compound, symmetry, functional, result
Rb5Cl2F3, C2/m, r²SCAN+rVV10, me* (8° from [100]) 0.47 mₑ; electron mass transverse to that direction 0.46 mₑ
K4As2O7, C2/c, DFT-r2SCAN, effective electron mass at 7° to the [101] direction 0.49 mₑ; me* along b 0.54 mₑ; me* (29° from [100]) 0.55 mₑ
Na2SrTa2O7, I4/mmm, DFT-r2SCAN, effective mass of electrons in the (001) plane 0.31 mₑ
Mg2TaMoO6, P21/m, r²SCAN+U, effective electron mass at 6° to the [101] direction 0.89 mₑ; effective electron mass at 8° to the [10−1] direction 1.7 mₑ; me* along b 2.2 mₑ